Simulation summary

AlN, (Be_Al–Sc_Al) defect complex, charge 0, spin 1/2, about C1 symmetry, nucleus: N with 4 Al at 1.89 to 1.90 Å, 2.87 Å from the atom with the most spin
functional: r2SCAN on HSE06 geometries
remark: in a test radical the isotropic part was over 25% off the all-electron value
¹⁴N Fermi contact hyperfine constant: 4.83 MHz
axial part b of the ¹⁴N hyperfine interaction (A∥ = a_iso + 2b): 2.85 MHz